Formula	Space group	Functional	Shear elastic modulus [GPa]	Young's modulus (Y) [GPa]
LiIn	P6_3/mmc	r2SCAN	18	46